According to r2SCAN+rVV10, La2SnS5 (space group Pbam) has a net magnetization of 0.00 μ_B/atom.
At the band alignment in G0W0 (on r2SCAN's bands) level, the (11-24) surface of Ca3(BO3)As (space group P63/mmc) shows an ionization energy (G0W0) of 3.87 eV and an electron affinity χ at the G_0W_0 level of 0.16 eV.
According to r²SCAN, Th2HTe3 (space group Pnma) has an atomic volume of 27.0 A^3/atom.
According to r2SCAN+rVV10, NaIn2AsSe2 (space group I-4m2) has a theoretical band gap of 0.91 eV.
At the HSE06 with spin-orbit coupling level, rhombohedral germanium telluride shows a minimum direct gap minus fundamental gap from HSE06 with spin-orbit coupling of 0.30 eV and a HSE06 band gap reduction due to spin-orbit coupling of 0.13 eV.
At the HSE level, Hf2Ti3Sn5O15 (space group Pmm2) shows a theoretical smallest direct gap of 2.44 eV and a theoretical E_gap with SO coupling of 2.28 eV.
According to r2SCAN+U+rVV10, vanadyl molybdate (VMoO5) (space group P4/n) has a mass per unit volume of 4.25 g/cm³ and a formation energy with respect to competing phases of 21 meV/atom.
At the r²SCAN level, Nb2B3 (space group Cmcm) shows a mass per unit volume of 7.19 g/cm³, a formation energy with respect to competing phases of -7 meV/atom, a cohesion energy of 7.11 eV per atom and a DOS at the Fermi level of 0.27 per eV per atom.